[r2SCAN meta-GGA] tetragonal ZrTi2Pt9 in No. 123: mean Bader basin volume (Zr) = 11.3 Å³, mean Bader basin volume (Ti) = 8.9 Å³, mean Bader basin volume (Pt) = 17.4 Å³
[r2SCAN meta-GGA] rhombohedral Sc4Mg3In in No. 166: nearest neighbours (Sc–Mg) = 3.05 Å, nearest neighbours (Sc–In) = 3.09 Å